HISS run on interstitial O in amorphous InGaZnO4 (cooling rate of 270 × 10¹² K/s), at a site where it rests at charge 0 as a peroxide ion, with O bonded to In at 2.17 Å, In at 2.23 Å, In at 2.24 Å, and O bonded to Ga at 1.90 Å, In at 2.25 Å (remark: a learned potential made the glass; not checked against measurements, and a related check on crystals missed; one site in one model) finished: transition level below conduction band (0/-2) = 1.46 eV, transition level above valence band (0/-2) = 1.86 eV
HISS run on nitrogen incorporated in place of oxygen in an amorphous oxide of In, Ga and Zn in the atomic ratio 1:1:2, where the host O atom was bonded to Zn at 1.94 and 2.00 Å, to In at 2.12 Å and to Ga at 2.14 Å (remark: a learned potential made the glass; not checked against measurements, and a related check on crystals missed; a single hole may be bound too weakly; one site in one model) finished: transition level below conduction band (+1/0) = 1.80 eV, transition level below conduction band (0/-1) = 1.69 eV, transition level above valence band (+1/0) = 1.67 eV, transition level above valence band (0/-1) = 1.78 eV